## LaCoGe₂Si [No. 107]
HSE results
remark: doubtful: it includes the strain energy of another functional's geometry
ΔH_f: -0.54 eV per atom

## Pd4AgAuSn2 [P4/mmm], 1 + 1 superlattice
PET-MAD-S 1.6 (machine-learned potential) results
ΔH_f: -0.37 eV per atom

## TaNbPd [P4/nbm], 2 + 2 superlattice
SevenNet-l3i5 (machine-learned potential) results
ΔH_f: -0.10 eV per atom

## MnCoFe₂ [No. 123], 2/2 superlattice
PET-OMat-S (machine-learned potential) results
ΔH_f: 0.02 eV per atom